Calculations on an isolated Al impurity in Cu3Au-type Mn3Ge with r²SCAN (remark: it replaces Ge) yield a heat of solution at saturation of 0.06 eV and a change of volume of 0.6 Å³ per solute atom.
Calculations on a dilute Ru solute in tetragonal Fe2B in I4/mcm with r²SCAN (remark: it replaces Fe) yield a heat of solution at saturation of 0.30 eV, a change of volume of 3.9 Å³ per solute atom and a solute moment of 0.6 μB.
With r²SCAN, we obtain for an isolated Sn impurity in Nb5Se4 (niobium selenide) in I4/m (remark: it replaces Se) a heat of solution at saturation of 0.66 eV and a change of volume of 4.5 Å³ per solute atom.
With r²SCAN, we obtain for a dilute Ir solute in Ta3Ge in I-4 (remark: it replaces Ge) a heat of solution at saturation of 1.09 eV and a change of volume of 2.1 Å³ per solute atom.
Calculations on an isolated Ge impurity in Ta4C3N in Pm-3m with r²SCAN (remark: it replaces Ta) yield a heat of solution at saturation of 2.80 eV and a change of volume of 0.5 Å³ per solute atom.
With r2SCAN+rVV10, we obtain for an isolated Mn impurity in 1T-VSe2 (remark: it replaces V) a heat of solution at saturation of -0.10 eV, a change of volume of 2.8 Å³ per solute atom and a solute moment of 3.2 μB.
Calculations on an isolated Pd impurity in L12 TiPt3 in Pm-3m with r²SCAN (remark: it replaces Ti) yield a heat of solution at saturation of -0.47 eV and a change of volume of -0.5 Å³ per solute atom.
With r²SCAN, we obtain for a dilute Sb solute in FeAl3Si2 in Pbcn (remark: it replaces Si) a heat of solution at saturation of 1.40 eV and a change of volume of 10.9 Å³ per solute atom.
With r²SCAN, we obtain for an isolated Zr impurity in MnCoGe (manganese cobalt germanide) in P3m1 (remark: it replaces Mn) a heat of solution at saturation of 1.01 eV and a change of volume of 8.1 Å³ per solute atom.
With r²SCAN, we obtain for an isolated Cu impurity in WC-type WN (remark: it replaces W) a heat of solution at saturation of -0.96 eV and a change of volume of -1.4 Å³ per solute atom.
Calculations on an isolated Hf impurity in intermetallic SrMnBi2 in I4/mmm with r2SCAN+rVV10 (remark: it replaces Mn) yield a heat of solution at saturation of 0.96 eV, a change of volume of 4.1 Å³ per solute atom and a solute moment of 0.4 μB.
Calculations on an isolated Cu impurity in MAX-phase Zr2InN with r²SCAN (remark: it replaces In) yield a heat of solution at saturation of 0.85 eV and a change of volume of -4.2 Å³ per solute atom.
With r²SCAN, we obtain for an isolated Al impurity in tetragonal Mo2N (remark: it replaces Mo) a heat of solution at saturation of 1.74 eV and a change of volume of -1.7 Å³ per solute atom.
With r²SCAN, we obtain for an isolated V impurity in SrCo2Ge2 (strontium cobalt germanide) in I4/mmm (remark: it replaces Co) a heat of solution at saturation of 1.01 eV, a change of volume of 5.6 Å³ per solute atom and a solute moment of 1.8 μB.
With r2SCAN+rVV10, we obtain for an isolated P impurity in intermetallic SrCuBi in P63/mmc (remark: it replaces Bi) a heat of solution at saturation of 0.22 eV and a change of volume of -21.0 Å³ per solute atom.
Calculations on a dilute O solute on B's site in TiB in Pnma with r²SCAN yield a heat of solution at saturation of 2.49 eV and a change of volume of 0.6 Å³ per solute atom.
Calculations on an isolated Ni impurity in NbP (niobium phosphide) in I41md with r²SCAN (remark: it replaces Nb) yield a heat of solution at saturation of 2.40 eV and a change of volume of -3.5 Å³ per solute atom.
Calculations on a dilute Cu solute in LuPt2Si in Pnma with r²SCAN (remark: it replaces Si) yield a heat of solution at saturation of 0.27 eV and a change of volume of 0.8 Å³ per solute atom.
With r²SCAN, we obtain for an isolated Au impurity in L21 MgNi2Sn (remark: it replaces Sn) a heat of solution at saturation of 0.74 eV and a change of volume of -2.7 Å³ per solute atom.
Calculations on an isolated Mo impurity in intermetallic Ca3Ag8 in Im-3m with r²SCAN (remark: it replaces Ag) yield a heat of solution at saturation of 2.28 eV, a change of volume of -2.2 Å³ per solute atom and a solute moment of 2.2 μB.
Calculations on an isolated Cu impurity in V5Se4 (vanadium selenide) in C2/m with r²SCAN (remark: it replaces V) yield a heat of solution at saturation of 1.08 eV and a change of volume of -0.7 Å³ per solute atom.
With r²SCAN, we obtain for an isolated Cu impurity in CrSi2-type NbGe2 (remark: it replaces Ge) a heat of solution at saturation of 0.54 eV and a change of volume of -1.7 Å³ per solute atom.
Calculations on a dilute Pt solute in Cu3AsS4 in P-43m with r²SCAN (remark: it replaces As) yield a heat of solution at saturation of 0.63 eV and a change of volume of -3.3 Å³ per solute atom.
Calculations on a dilute Sc solute on W's site in hP12-WB2 in P63/mmc with r²SCAN yield a heat of solution at saturation of 1.02 eV and a change of volume of 2.7 Å³ per solute atom.